Simulation summary

When an N atom (in C6H20N4Ta; bonded to 2 C and Ta; one of 2 alike) of the adsorbed product of the step O-Ta(NMe2)4* + NH3 → O-Ta(NH2)(NMe2)3* + HNMe2 (earlier: Ta(NMe2)5 binds at O-H and loses NMe2 as HNMe2) on α-cristobalite SiO₂ (101) with silanol number αOH = 4.9 nm⁻² (single silanols) (surface coverage 0.61 nm⁻²) is calculated with HSE06 ΔSCF on r2SCAN+rVV10 geometries (remark: not checked against measurements; the product may have lower forms), the nitrogen 1s core-level binding-energy shift relative to N bonded to 2 C and Ta in gaseous Ta[N(CH3)2]5, mean of 5 atoms of this kind is 0.79 eV.

We ran r2SCAN+rVV10 on the reaction N-H* + B(OiPr)3 → N-B(OiPr)2* + iPrOH (first ligand exchange) on β-Si3N4(0001) with 6.0 NH2 and 6.0 NH per nm² (1.50 nm² cell) and found that its saddle-point distance R(H···O) of the bond formed in the reaction is 1.18 Å, its saddle-point distance R(B···N) of the bond formed in the reaction is 1.57 Å, its TS bond length of the scissile N-H bond is 1.35 Å, its TS bond length of the scissile B-O bond is 1.69 Å and its lower bound for the imaginary frequency ν‡ at the saddle point is 1203 1/cm.

We ran rev-vdW-DF2 on TiCl4 adsorbed on Al-terminated γ-TiAl(110) precovered with 6.6 C2H5 per nm² (slab cell with a surface area of 1.37 nm²) (remark: the surface itself rearranges; the program warned about an electronic state; an adsorbed state may be short-lived; may include a further rebuilding of the surface) and found that its net charge of the adsorbed species by Bader analysis is -0.21 e, its change in surface work function after adsorption is 0.64 eV and its highest harmonic vibrational frequency of the adsorbate is 480 1/cm.

We ran rev-vdW-DF2 on the band of the skeletal bend at N bonded to two C and Hf (mixed with the torsion of CH3 bonded to C; skeletal bend at Hf bonded to Ge and three N; the lower in wavenumber of 2 such; one mode per cell) at the reacting site after the step Ge-H* + Hf(NEtMe)4 → Ge-Hf(NEtMe)3* + HNEtMe on H-saturated Ge(100)-2×1 (two H per dimer, one on each Ge) (1.3 nm² per periodic cell) (remark: the product may have lower forms) and found that its harmonic frequency ω is 305 1/cm.

When a 5-atom W cluster on bare RuAl(110) (lowest form found, unreacted with the surface) is calculated with RPBE (remark: the same calculation in r2SCAN+rVV10 missed its lab check), the binding energy per atom relative to isolated adatoms (positive = bound) is 0.53 eV, the reaction energy for cluster(N) → cluster(N−1) + isolated adatom, all adsorbed is 1.28 eV, the energy per atom relative to the bulk metal is 1.42 eV, the average binding energy per atom of the supported cluster, free-atom reference (positive = bound) is 6.24 eV and the energy required to break up into separate 3- and 2-atom clusters on the surface is 1.51 eV.

We ran r²SCAN on a Ga atom (bonded to 5 O at 1.86 to 2.13 Å) in amorphous InGaO_x (In/Ga = 1/5) (no defects, quench #7) (remark: such values missed their lab check; a learned potential made the glass; the sign means little, as η is near 1) and found that its ⁷¹Ga NMR quadrupolar coupling parameter C_Q is -13.9 MHz and its η (EFG) is 0.91.

When rutile-type TiO₂ with 1 In and 1 Sb substituted on the Ti sublattice per 16-formula-unit cell (lowest-energy config. found, stress = 0, SG P1, ideal rutile axes, a ≤ b) is calculated with PBEsol on r2SCAN+rVV10 geometries (remark: not checked against measurements; the rutile cell can't hold a distortion that may lower it), the average Born effective charge of In along the a axis is 3.83 e, the average Z*bb(In) is 3.83 e, the site-averaged BEC of In along c is 3.89 e, the average Born effective charge of O along the a axis is -2.94 e, the average Z*bb(O) is -2.93 e and the site-averaged BEC of O along c is -3.52 e.

When the decomposition of adsorbed Mo(PF₃)₆ to adsorbed Mo(PF₃)₅ and PF₃ over the Mo/N-terminated (001) surface of β-Mo₂N is calculated with r2SCAN+rVV10//rev-vdW-DF2 (remark: this method puts whole depositions too far uphill), the ΔrE for separately adsorbed species is -2.92 eV.

We ran r²SCAN on N_O-Si_Al in α-aluminum(III) oxide (ground-state configuration in each charge state) (remark: not checked against measurements) and found that its (0/2−) thermodynamic transition level above the valence band edge is 6.52 eV, its pressure coefficient of the (0/-2) transition level relative to the valence band maximum is 41 meV/GPa and its d[EC − ε(0/-2)]/dP is 9 meV/GPa.

When the second intermediate in the aqueous cleavage of the Ge-O bond of Ge(OH)F2-OSiH3 (a cluster model of SiGe's oxide) by HF2⁻ (3 further explicit waters, etchant at 1 mol/L, associative path; at this point: adduct) is calculated with ωB97M-V/SMD//B3LYP-D4, the WBI of the Ge–O bond to the leaving group is 0.53, the intrinsic atomic orbital partial charge on the central germanium atom is 1.81 e and the charge of the departing O atom in the intrinsic atomic orbital basis is -0.96 e.

When a shorted Hf₀.₅Zr₀.₅O₂-based FeCAP (Pca21 phase, (111) orientation) with Pt(111) electrodes (6 cation planes thick, ordered alloy, fcc Pt strained to fit the film, abrupt single-domain model, polarization counted from cubic fluorite, with 1/2 O removed for each outermost cation at its top interface, at the bottom electrode) is calculated with LDA on r2SCAN+rVV10 geometries (remark: the same calculation in r2SCAN+rVV10 missed its lab check; an electrode reconstructed; includes any change in the interface's bonding), the ferroelectric modulation of the electron barrier height (polarisation away from minus towards the electrode) is 0.06 eV.

We ran ωB97M-V/SMD//B3LYP-D4 on the second intermediate species formed as HF splits the zirconium–oxygen bond of Zr(OH)₃-OZr(OH)₃ (a cluster mimicking ZrO₂) in aqueous solution (2 further explicit waters, etchant at 1 mol/L, a path on which the metal first binds the new group; at this point: with the bond whole and a new group other than water on the metal) and found that its WBI of the Zr–O bond to the leaving group is 0.48, its intrinsic atomic orbital partial charge on the central zirconium atom is 1.77 e, its charge of the departing O atom in the intrinsic atomic orbital basis is -0.83 e and its new-bond Zr–F Wiberg index is 0.65.

When the aqueous cleavage of the Si-C bond of Si(OH)-CH2 at a corner of the cage Si4(CH2)6, whose other corners bear H (a cluster model of SiC) by acid hydrolysis with H3O⁺ (explicit solvation by 3 extra waters, 1 molar etchant, dissociative channel) is calculated with ωB97M-V/SMD//B3LYP-D4 (remark: this method missed its lab check; probably too high, as the hydronium must stay beside the bond), the free energy of activation ΔG_act (25 °C, max. rise from reactants or any prior minimum) is 157.9 kJ mol⁻¹, the log10 of the Eyring rate constant per bond (s⁻¹) at 25 °C and 1 M etchant is -14.9 and the decimal logarithm of the second-order Eyring rate coefficient per bond in dm³ mol⁻¹ s⁻¹ at 25 °C and infinite dilution is -14.9.

We ran GGA-PBEsol on randomly placed Mg atoms on Si sites in NiSi (Pnma) (3.1 per 100 lattice sites, or 6% of the Si sites) and found that its DOS at EF is 0.25 states/(eV atom).

We ran LC-ωPBE-D3(BJ)/SMD//B3LYP-D4 on the W-O hydrolysis step in acidic wet etching of WO₃ (modeled by the WO₂(OH)-OWO₂OH cluster) with aqueous H₃O⁺ (hydrolysis in 1 M etchant with 2 extra explicit solvent waters) (remark: this method missed its lab check; rough, as its top isn't a saddle; the metal has fewer neighbors than in many solids, so may react far more easily than its film; the metal may hold too few waters; ωB97M-V's barriers on metals are below measured ones; forms with a further bridge, which can be much lower, were left out) and found that its free energy of activation ΔG_act (25 °C, max. rise from reactants or any prior minimum) is 28.7 kJ mol⁻¹ and its log10 of the Eyring rate constant per bond (s⁻¹) at 25 °C and 1 M etchant is 7.8.

When the recoil ejection of Pt from the surface of bare Pt(111) (kick 25° from the outward normal at a random open azimuth to the Pt atom, which has 9 Pt-Pt bonds to the surface and is outermost, 0.80 nm² cell at 0 K, one trajectory after a recoil of 10.52 eV) is calculated with r2SCAN molecular dynamics, the restoring force F acting on the recoiling Pt atom at 19.34 fs is 1.30 eV/Å, the restoring force F acting on the recoiling Pt atom at 37.03 fs is 1.48 eV/Å, the restoring force F acting on the recoiling Pt atom at 55.63 fs is 2.15 eV/Å, the restoring force F acting on the recoiling Pt atom at 75.39 fs is 2.85 eV/Å, the restoring force F acting on the recoiling Pt atom at 100.47 fs is 2.85 eV/Å and the restoring force F acting on the recoiling Pt atom at 128.18 fs is 2.35 eV/Å.

When a free-standing (101) film of 4 cation layers cut from polar orthorhombic (Pca21) HfO2 (polar axis c, with 3 H2O taken up on each face and 1 × (H⁺ taken off on the positive face and H⁺ added on the negative face) per 36 Å² cell) is calculated with PBEsol on r2SCAN+rVV10 geometries (remark: not checked against measurements; the bare film is only metastable), the E_ads(H₂O) per cell vs. the bare slab (negative = favourable) is -9.016 eV.

We ran ωB97M-V/C-PCM//B3LYP-D4 on acid hydrolysis of the Si–N bond in the silicon nitride cluster model Si(NH₂)₂(OH)-NHSiH₃ by H₃O⁺ in aqueous solution (4 additional explicit H₂O, etchant at 1 mol L⁻¹, associative reaction path) (remark: this method missed its lab check) and found that its G_rel of the 4th intermediate (adduct, 25 °C, separated reactants as reference) is -32.7 kJ mol⁻¹, its Gibbs free energy of the fifth transition state (3 H transfers) relative to the separated reactants at 25 °C is -3.4 kJ mol⁻¹, its Gibbs free energy of the fifth intermediate (adduct) relative to the separated reactants at 25 °C is -73.9 kJ mol⁻¹, its TS6 Gibbs energy vs. free reactants (Si-N bond rupture, 25 °C) is -45.4 kJ mol⁻¹ and its relative free energy of the product complex (PC) at 25 °C, with the sum of the isolated reactants set to zero is -114.3 kJ mol⁻¹.

We ran ωB97M-V//ωB97X-D3(BJ) on dissociative electron ionisation of isolated ZrCl₃(NiPr₂) (products: ZrCl₃, rearranged NiPr₂⁺, 2 e⁻) (remark: not checked against measurements) and found that its thermochemical threshold at 0 K is 8.54 eV.

When Se_Si-Clᵢ in diamond cubic elemental silicon (charge 0, spin 1/2, about Cs symmetry, nucleus: Si with 3 Si at 2.34 to 2.35 Å and 1 Se at 2.41 Å, 4.15 Å from the atom with the most spin) is calculated with HSE (remark: probably depends on the cell's size; sensitive to the k-mesh), the spin-up minus spin-down electron count in the atom's Voronoi cell is 0.058 electrons, the s contribution to the site's PAW-sphere spin magnetisation is 0.001 electrons, the Np↑ − Np↓ in the atom's PAW sphere is 0.016 electrons and the atomic d spin population ρd (PAW sphere) is 0.001 electrons.

We ran rev-vdW-DF2 on a 4-layer stack of WSi2N4 in AbBcBbA BcCaCcB CaAbAaC BcCaCcB stacking (stacking sequence read from the bottom up, capital letters denote anions) (remark: not checked against measurements) and found that its cell parameter a (kept at the isolated-layer value) is 2.909 Å, its ΔV (top vacuum − bottom vacuum) is 139.6 mV and its vertical electric polarisation P_2D (upwards taken as positive) is 1.236 pC/m.

We ran optB88-vdW//rev-vdW-DF2 on the reaction Ti(N(CH3)2)2Cl2* → Ti(N(CH3)2)Cl2* + N(CH3)2* on Al-terminated Al3Ti(110) precovered with 17.1 H per nm² (slab cell with a surface area of 1.4 nm²) (remark: the same calculation in rev-vdW-DF2 missed its lab check on clean surfaces' barriers; the layer rearranges into a higher form than its reference, and a lower one may exist; the search may have missed a lower arrangement of the layer) and found that its barrier height from the adsorbed reactant to the transition state is 0.54 eV, its transition-state energy referenced to the vapor-phase reactant is -0.99 eV and its ΔΔE_TS (covered − clean, each vs. gas phase) is 0.59 eV.

We ran optB86b-vdW on r2SCAN geometries on In migration by the interstitial mechanism in Ta2AlC (P63/mmc) (remark: not checked against measurements; may be too low, as another hop didn't converge) and found that its in-plane migration barrier, (001) plane is 0.14 eV, its upper bound on the migration barrier for three-dimensional diffusion is 8.67 eV and its dissolution energy of In at the rate-limiting saddle point (reference: bulk indium) is 2.92 eV.

When an In atom (bonded to 6 O; 2.15 Å from the defect) at an O vacancy (charge +2; the missing O was bonded to 1 In and 2 Ga; nearest metals Ga at 2.1 Å, In at 2.1 Å, Ga at 2.2 Å, Ga at 2.6 Å and Ga at 3.4 Å) in amorphous InGaO_x (In/Ga = 1/2) is calculated with HSE06 on r2SCAN geometries (remark: such values missed their lab check, which had only other elements; a learned potential made the glass), the indium-115 quadrupolar coupling C_Q is -125 MHz.